Simulation summary

At the DD-PBE0 on r2SCAN geometries level, an extra Al atom in amorphous sp²-bonded BN (E_F at midgap) (remark: not checked against measurements; the glass is a bond-switching model) shows an equilibrium charge state of 1 e.
According to r2SCAN+rVV10 on r2SCAN geometries, an interstitial Ga atom in amorphous hydrogenated silicon carbonitride, a-SiCN:H, containing 39 at.% H (E_F at midgap) (remark: not checked against measurements; the glass is a bond-switching model) has an equilibrium charge state of 1 e.
According to DFT-r2SCAN, interstitial Mo in amorphous GeO2 (E_F at midgap) (remark: not checked against measurements; a learned potential made the glass; a higher charge may be more stable) has an equilibrium charge state of 1 e.
According to HSE06 on r2SCAN geometries, Si-site vacancy at the core of an a-type threading edge dislocation in SiC in P63mc, no. 186 (polytype 4H, 1/3⟨11-20⟩(1-100) slip system, ξ = [0001], minimum-energy core among those found, linear defect density of 1 per 10.1 Å) (remark: not checked against measurements; a neighbour fills the vacancy at the core or in the bulk) has a stable q (core site, E_F − E_V = E_g/2) of 0.00 e, an equilibrium charge state q in the bulk for E_F = E_VBM + E_g/2 of 1 e, a Fermi level above the bulk VBM at which the defect at the core changes between charge states +1 and 0 of 1.19 eV, a (+2/+1) transition level above the bulk valence band maximum for the defect in bulk material of 1.27 eV, a (+1/-1) transition level above the bulk valence band maximum for the defect in bulk material of 2.06 eV and a (-1/-2) transition level above the bulk valence band maximum for the defect in bulk material of 2.46 eV.
According to PBEsol on r2SCAN geometries, interstitial Cu in amorphous TeO2 (E_F at midgap) (remark: not checked against measurements; a learned potential made the glass) has an equilibrium charge state of 1 e.
At the DFT-r2SCAN level, interstitial Sb in amorphous Si3N4 (E_F at midgap) (remark: not checked against measurements; a learned potential made the glass; the guest binds to a flaw of the glass in some cells) shows an equilibrium charge state of 0.00 e.
At the HSE06 on r2SCAN geometries level, Ga on As's site at the Ga core of the 90° Shockley partial in GaAs in F-43m (Burgers vector 1/6⟨112⟩, line along ⟨110⟩, glide plane (111), core structure: glide set, with the double-period reconstruction, one defect per 16.0 Å of line) (remark: not checked against measurements) shows a stable q (core site, E_F − E_V = E_g/2) of 0.00 e, an equilibrium charge state q in the bulk for E_F = E_VBM + E_g/2 of -1 e, a Fermi level above the bulk VBM at which the defect at the core changes between charge states +2 and 0 of 0.54 eV, a (+1/0) transition level above the bulk valence band maximum for the defect in bulk material of 0.13 eV, a (0/-1) transition level above the bulk valence band maximum for the defect in bulk material of 0.33 eV and a (-1/-2) transition level above the bulk valence band maximum for the defect in bulk material of 0.73 eV.
According to DD-PBE0 on r2SCAN geometries, interstitial K in amorphous MgAl2O4 (E_F at midgap) (remark: not checked against measurements; a learned potential made the glass) has an equilibrium charge state of 1 e.
According to DD-PBE0 on r2SCAN geometries, an extra Cu atom in amorphous HfAl2O5 (Fermi level at mid-gap) (remark: not checked against measurements; a learned potential made the glass) has an equilibrium charge state of 1 e.
According to r2SCAN+rVV10 on r2SCAN geometries, interstitial Zn in amorphous Al2O3 (E_F at midgap) (remark: not checked against measurements; a learned potential made the glass) has an equilibrium charge state of 2 e.
At the HSE06 on r2SCAN geometries level, an extra Al atom in hydrogenated amorphous silicon carbonitride (SiCN:H) with 21% H (Fermi level at mid-gap) (remark: not checked against measurements; the glass is a bond-switching model; no lower charge was tried; the guest binds to a flaw of the glass in some cells; an electronic state is unsure) shows an equilibrium charge state of 0.00 e.
At the HSE06 on r2SCAN geometries level, one additional Mg atom in a low-density amorphous SiO2 network (E_F at midgap) (remark: not checked against measurements; the glass is a bond-switching model) shows an equilibrium charge state of 2 e.
According to DD-PBE0 on r2SCAN geometries, interstitial Li in amorphous CaMgSi2O6 (E_F at midgap) (remark: not checked against measurements; a learned potential made the glass) has an equilibrium charge state of 1 e.
According to r2SCAN+rVV10 on r2SCAN geometries, interstitial Zn in amorphous TiO2 (E_F at midgap) (remark: not checked against measurements; a learned potential made the glass) has an equilibrium charge state of 2 e.
According to DFT-r2SCAN, an interstitial Ga solute atom in hydrogen-containing amorphous silicon nitride (SiN:H, 20% H) (E_F at midgap) (remark: not checked against measurements; the glass is a bond-switching model; the guest binds to a flaw of the glass in some cells) has an equilibrium charge state of 1 e.
At the DFT-r2SCAN level, interstitial K in OH-containing a-SiO2 at one OH group per six Si (E_F at midgap) (remark: not checked against measurements; the glass is a bond-switching model) shows an equilibrium charge state of 1 e.
According to PBEsol on r2SCAN geometries, interstitial Li in amorphous Si2N2O (E_F at midgap) (remark: not checked against measurements; a learned potential made the glass; the guest binds to a flaw of the glass in some cells) has an equilibrium charge state of 1 e.
At the DD-PBE0 on r2SCAN geometries level, interstitial Cu in amorphous TiO2 (E_F at midgap) (remark: not checked against measurements; a learned potential made the glass) shows an equilibrium charge state of 2 e.
At the HSE06 on r2SCAN geometries level, interstitial La in amorphous InGaZnO4 (E_F at midgap) (remark: not checked against measurements; a learned potential made the glass) shows an equilibrium charge state of 3 e.
According to HSE06 on r2SCAN geometries, an extra Mg atom in amorphous Si2N2O (Fermi level at mid-gap) (remark: not checked against measurements; a learned potential made the glass; no lower charge was tried; the guest binds to a flaw of the glass in some cells) has an equilibrium charge state of 0.00 e.
According to HSE06 on r2SCAN geometries, interstitial Na in amorphous TeO2 (E_F at midgap) (remark: not checked against measurements; a learned potential made the glass) has an equilibrium charge state of 1 e.
According to DFT-r2SCAN, interstitial Mo in amorphous Ga2O3 (E_F at midgap) (remark: not checked against measurements; a learned potential made the glass; a higher charge may be more stable) has an equilibrium charge state of 4 e.
According to r2SCAN+rVV10 on r2SCAN geometries, an extra In atom in porous organosilicate glass (SiCOH) with two methyl groups to three Si (Fermi level at mid-gap) (remark: not checked against measurements; the glass is a bond-switching model) has an equilibrium charge state of 1 e.
At the HSE06 on r2SCAN geometries level, an extra Rh atom in amorphous SiO2 (Fermi level at mid-gap) (remark: not checked against measurements; a learned potential made the glass) shows an equilibrium charge state of 1 e.
According to HSE06 on r2SCAN geometries, Sn on Ge's site at the 90° Shockley partial in Ge in Fd-3m (Burgers vector 1/6⟨112⟩, line along ⟨110⟩, glide plane (111), core structure: glide set, with the double-period reconstruction, one defect per 16.1 Å of line) (remark: not checked against measurements; an electronic state is unsure) has a stable q (core site, E_F − E_V = E_g/2) of 0.00 e and an equilibrium charge state q in the bulk for E_F = E_VBM + E_g/2 of 0.00 e.
At the PBEsol on r2SCAN geometries level, a-SiOₓ with x = 1.5 and one extra Ga atom (E_F at midgap) (remark: not checked against measurements; the glass is a bond-switching model) shows an equilibrium charge state of 1 e.
At the HSE06 on r2SCAN geometries level, one Na atom inserted into an a-C:H network containing 36% hydrogen (E_F at midgap) (remark: not checked against measurements; the glass is a bond-switching model) shows an equilibrium charge state of 1 e.
According to HSE06 on r2SCAN geometries, interstitial Li in amorphous MgSiO3 (E_F at midgap) (remark: not checked against measurements; a learned potential made the glass) has an equilibrium charge state of 1 e.
At the PBEsol on r2SCAN geometries level, an extra In atom in amorphous sp²-bonded BN (E_F at midgap) (remark: not checked against measurements; the glass is a bond-switching model) shows an equilibrium charge state of 1 e.
According to DFT-r2SCAN, an In atom dissolved interstitially in amorphous SiOCN with 11% H content (E_F at midgap) (remark: not checked against measurements; the glass is a bond-switching model) has an equilibrium charge state of 1 e.
According to HSE06 on r2SCAN geometries, an extra Na atom in amorphous ZrO2 (Fermi level at mid-gap) (remark: not checked against measurements; a learned potential made the glass) has an equilibrium charge state of 1 e.
According to PBEsol on r2SCAN geometries, an extra Cu atom in organosilicate glass (SiCOH) with one methyl group to three Si (Fermi level at mid-gap) (remark: not checked against measurements; the glass is a bond-switching model) has an equilibrium charge state of 1 e.